coherent, periodic (111) multilayer of perovskite-phase BaTiO3 and BaSnO3, alternating 1 and 1 cation planes, zero stress by r2SCAN+rVV10 (remark: not checked against measurements) → energy of formation from the perovskites, 0.5 BaTiO3 + 0.5 BaSnO3 -24.0 meV per formula unit